First-principles data

* bare Ru(0001), surface Ru atom (bonded to 9 Ru, and to Cl of the adsorbate; level with the adsorbate-free surface's top heavy atom; one of 9 alike) beside reacted GeCl4 (split into ClGe (on Ru) and 3 × Cl (on Ru)), coverage 0.99 per nm²: r2SCAN+rVV10 (remark: other products may be lower) shortest bond length Ru-Ru 2.56 Å, longest bond length Ru-Ru 2.72 Å, bond length Ru-Cl (to the adsorbate) 2.51 Å